Computed values

VGaF$_6$ in R$\bar{3}$, #148, (0001) biaxial strain, ε = +0.75% | HSE06 (remark: without LO-TO splitting) | highest zone-center phonon: 669 cm⁻¹